cubic WB (100) surface (Fm-3m); r2SCAN meta-GGA; surface energy 1.13 J/m2
tetragonal Sr3Sc2O6 (100) surface (I4/mmm); r2SCAN meta-GGA; surface energy 0.91 J/m2
tetragonal LaYScAlO6 (001) surface (P4_2); r2SCAN meta-GGA (remark: may be polar); surface energy 1.71 J/m2
orthorhombic PaNi2OsBe2 (131) surface (Cmmm), NM calculation; DFT-LDA; surface energy 2.54 J/m2
hexagonal LuIr3Ga2 (20-21) surface (P6/mmm); DFT (PBEsol); surface energy 1.64 J/m2
trigonal Zn2Mn3Cr4SbS8 (20-21) surface (P31m); r2SCAN meta-GGA; surface energy 0.63 J/m2
orthorhombic HoCoNi2Be2 (131) surface (Cmmm); r2SCAN meta-GGA; surface energy 2.18 J/m2
NiTi2Te4 (C2/m), (103) surface; r2SCAN meta-GGA; surface energy 0.29 J/m2
hexagonal ZrN (10-10) surface (P6_3/mmc); r2SCAN meta-GGA; surface energy 2.09 J/m2
orthorhombic TmNi2RuBe2 (041) surface (Cmmm), NM calculation; r2SCAN meta-GGA; surface energy 2.34 J/m2
hexagonal Hf6NiAlSb (10-11) surface (P-62c), NM calculation; r2SCAN meta-GGA; surface energy 1.96 J/m2
trigonal CsRb2YNb2O8 (01-12) surface (P-3m1); r2SCAN meta-GGA; surface energy 0.47 J/m2
monoclinic Tc4N (11-2) surface (C2/m); r2SCAN meta-GGA; surface energy 2.00 J/m2
NbW9 (Cmmm), (511) surface; r2SCAN meta-GGA; surface energy 3.44 J/m2
hexagonal Hf6CoGeSb (10-10) surface (P-6), NM calculation; r2SCAN meta-GGA; surface energy 1.78 J/m2
tetragonal Sr2SiB2O7 (100) surface (P-42_1m); r2SCAN meta-GGA; surface energy 0.72 J/m2